crystal & system & method & remark & result \\
\hline
reaction N2H4* → 2 NH2* on Mo(110) precovered with 1.1 PhEt per nm² & 1.75 nm² cell, PhEt: ethylbenzene & rev-vdW-DF2 & this method missed its lab check on clean surfaces' barriers & activation barrier from the adsorbed reactant 0.30 eV; reverse activation barrier from the separately adsorbed products 3.04 eV \\
surface reaction Ru(CH2CHCHCH2)_ads → Ru(CH2CHCHCH)_ads + H_ads on single-crystal Ru(0001) & - & RPBE//rev-vdW-DF2 & - & activation barrier from the adsorbed reactant 0.51 eV \\